DFT results

Ti₂TaMoPt₄Al₈ [Fmm2, No. 42] by LAK (remark: doubtful: it includes the strain energy of another functional's geometry) => mixing enthalpy with respect to Pmm2 TiMoPt₂Al₄ and Pmm2 TiTaPt₂Al₄ -0.354 meV/atom